DFT results

r2SCAN run on Ni2Ti4O in Fd-3m finished: quadrupole coupling size (O) = 0.199 MHz, highest NQR line (O) = 0.060 MHz
r²SCAN+U run on NiMgO3 in Pnma finished: quadrupole coupling size (Ni) = 8.01 MHz, highest NQR line (Ni) = 4.55 MHz
r²SCAN+U run on KCrO2 in R-3m finished: quadrupole coupling size (Cr) = 5.77 MHz, highest NQR line (Cr) = 2.89 MHz, field gradient Vzz (O) = -2.41 ×10²¹ V/m², field gradient's asymmetry (O) = 0.00, quadrupole coupling size (O) = 1.49 MHz, highest NQR line (O) = 0.448 MHz
r2SCAN run on InAuTi4N2 in P-6m2 finished: quadrupole coupling size (N) = 0.131 MHz, highest NQR line (N) = 0.099 MHz
r²SCAN+rVV10 run on Bi2In6Ba in P4/mmm finished: quadrupole coupling size (Bi) = 564 MHz, highest NQR line (Bi) = 94.0 MHz
r2SCAN run on Ta3IrK2O12 in R-3m finished: quadrupole coupling size (Ta) = 1489 MHz, highest NQR line (Ta) = 319 MHz
r²SCAN+rVV10 run on AcCdBiO in P4/nmm finished: quadrupole coupling size (Bi) = 258 MHz, highest NQR line (Bi) = 42.9 MHz, field gradient Vzz (O) = -0.23 ×10²¹ V/m², field gradient's asymmetry (O) = 0.00, quadrupole coupling size (O) = 0.144 MHz, highest NQR line (O) = 0.043 MHz
r²SCAN+rVV10 run on RbLiHgSe2 in I-4m2 finished: quadrupole coupling size (Li) = 0.038 MHz, highest NQR line (Li) = 0.019 MHz, field gradient Vzz (Se) = -20.7 ×10²¹ V/m², field gradient's asymmetry (Se) = 0.65
r²SCAN+U run on Mn2CeGe4O12 in P4/nbm finished: quadrupole coupling size (Ge) = 36.9 MHz, highest NQR line (Ge) = 6.10 MHz
r2SCAN run on Ba2NF in R-3m finished: quadrupole coupling size (N) = 0.263 MHz, highest NQR line (N) = 0.197 MHz, field gradient Vzz (F) = -0.40 ×10²¹ V/m², field gradient's asymmetry (F) = 0.00
r2SCAN run on Ti3CrGaSe8 in R3m finished: quadrupole coupling size (Cr) = 3.27 MHz, highest NQR line (Cr) = 1.66 MHz, field gradient Vzz (Ti) = 3.53 ×10²¹ V/m², field gradient's asymmetry (Ti) = 0.45, quadrupole coupling size (Ti) = 21.1 MHz, highest NQR line (Ti) = 4.42 MHz
r2SCAN run on SrLaIr4Ge4 in P4/mmm finished: quadrupole coupling size (La) = 48.2 MHz, highest NQR line (La) = 10.3 MHz
r²SCAN+rVV10 run on C10H12ClNO3 in P21 finished: quadrupole coupling size (Cl) = 68.0 MHz, highest NQR line (Cl) = 34.2 MHz
r²SCAN+U run on manganotantalite (Ta2MnO6) finished: quadrupole coupling size (Ta) = 1084 MHz, highest NQR line (Ta) = 228 MHz
r2SCAN run on In2ZnCu in Amm2 finished: quadrupole coupling size (Zn) = 13.5 MHz, highest NQR line (Zn) = 4.01 MHz
r2SCAN run on GaZr in I41/amd finished: quadrupole coupling size (Ga) = 10.8 MHz, highest NQR line (Ga) = 6.04 MHz
r²SCAN+U run on CoZnCa3O6 in C2/c finished: quadrupole coupling size (Co) = 147 MHz, highest NQR line (Co) = 30.4 MHz
r2SCAN run on PdRh3La2Ge4 in P-4m2 finished: quadrupole coupling size (Pd) = 88.9 MHz, highest NQR line (Pd) = 26.7 MHz
r2SCAN run on LiLaOS in P4/nmm finished: quadrupole coupling size (La) = 44.2 MHz, highest NQR line (La) = 9.48 MHz, field gradient Vzz (O) = 0.78 ×10²¹ V/m², field gradient's asymmetry (O) = 0.00, quadrupole coupling size (O) = 0.485 MHz, highest NQR line (O) = 0.146 MHz
r²SCAN+rVV10 run on NiMnFeS3 in P21/m finished: quadrupole coupling size (Mn) = 13.3 MHz, highest NQR line (Mn) = 3.96 MHz, field gradient Vzz (Fe) = -6.37 ×10²¹ V/m², field gradient's asymmetry (Fe) = 0.24
r²SCAN+U run on NiCu2AsO6 in C2/c finished: quadrupole coupling size (Ni) = 14.2 MHz, highest NQR line (Ni) = 7.10 MHz, field gradient Vzz (As) = -9.27 ×10²¹ V/m², field gradient's asymmetry (As) = 0.79, quadrupole coupling size (As) = 69.7 MHz, highest NQR line (As) = 38.3 MHz
r²SCAN+rVV10 run on RbGeSbBr6 in P312 finished: quadrupole coupling size (Ge) = 1.23 MHz, highest NQR line (Ge) = 0.206 MHz, field gradient Vzz (Sb) = -0.37 ×10²¹ V/m², field gradient's asymmetry (Sb) = 0.00, quadrupole coupling size (Sb) = 4.88 MHz, highest NQR line (Sb) = 1.46 MHz
r2SCAN run on Ta2NbCr in P4/mmm finished: quadrupole coupling size (Nb) = 8.84 MHz, highest NQR line (Nb) = 1.47 MHz, field gradient Vzz (Cr) = -0.85 ×10²¹ V/m², field gradient's asymmetry (Cr) = 0.00, quadrupole coupling size (Cr) = 3.08 MHz, highest NQR line (Cr) = 1.54 MHz
r²SCAN+rVV10 run on InTl2RbBr4 in P2/m finished: quadrupole coupling size (In) = 5.05 MHz, highest NQR line (In) = 0.825 MHz